DFT results

When RhIrMo₂ (Pmm2) is calculated with r²SCAN, the lattice constant a is 2.747 Å, the lattice constant b is 4.419 Å and the lattice constant c is 4.814 Å. We ran HSE on the (110) surface of K5AuI4 (I4/mmm) (13.9 Å film) and found that its calculated band gap is 3.68 eV. We ran LDA+U on Co incorporated on the Mg sublattice (Co_{Mg}) in pyrite-type magnesium peroxide (1 in 16) and found that its net spin moment of the cell is 3 μB and its largest spin moment on one atom is 2.661 μB. We ran HSE on the (100) surface of TaIrO4 (C2/m) (17.8 Å film) and found that its calculated band gap is 2.40 eV. We ran r²SCAN on the (112̄0) facet of Zn₄HgS₃Te₂ (R3m) (6.1 Å film) and found that its ionization energy is 5.86 eV. When the (100) facet of SnAg₂S₂Se (Cmc2₁) (6.1 Å film) is calculated with r²SCAN, the electron affinity is 4.20 eV. We ran GGA-PBEsol on PdNi2Si2 (P4/mbm) and found that its elastic constant C33 is 261.7 GPa, its elastic constant C44 is 64.07 GPa, its Poisson's ratio (Hill average) is 0.341, its longitudinal speed of sound in a polycrystal is 6.223 km/s, its transverse speed of sound in a polycrystal is 3.056 km/s and its elastic Debye temperature is 448.5 K. When gadolinium indate (P6₃cm) is calculated with PBE0, the calculated widest gap near the Fermi level is 4.131 eV, the calculated gap between filled and empty levels is 4.131 eV and the largest spin moment on one atom is 6.940 μB. We ran r2SCAN+SOC on AlGa₂As₃ (C222₁) and found that its calculated widest gap near the Fermi level is 1.367 eV and its calculated gap between filled and empty levels is 1.367 eV. We ran GGA-PBEsol on the (110) facet of HfRb₄Te₄ (I4̄2m) (5.2 Å film) and found that its ionization energy is 3.96 eV. We ran HSE12s on La₂Mg (Cmcm) and found that its density of states within about 0.2 eV of the Fermi level is 1.026 states/eV per atom. When N incorporated on the O sublattice (N_{O}) in BiBa₃NaO₆ (R3̄c) (1 in 24) is calculated with DFT-LDA, the net spin moment of the cell is 1 μB and the largest spin moment on one atom is 0.834 μB. We ran DFT-LDA on Mn incorporated on the Ti sublattice (Mn_{Ti}) in titanium dioxide-II (Pbcn) (1 in 8) and found that its net spin moment of the cell is 3 μB and its largest spin moment on one atom is 2.822 μB. We ran r²SCAN on Zr substituting for Ba in Ba2BiTaO6 (R-3) (1 in 6) and found that its substitution energy is 1.53 eV. When the (110) facet of CaIrO3-type CoNaF₃ (11.4 Å film) is calculated with HSE, the mean distance to the nearest neighbour is 2.043 Å, the distance between the film's outermost nuclei is 10.74 Å and the shortest distance between two atoms is 1.901 Å. We ran r²SCAN on neutral antisite W on the Pd sublattice (W_{Pd}) (site 4 of 5) in Pd₁₄MnW (P4/mmm) (32-atom cell, from the pure elements) and found that its formation energy is 0.37 eV.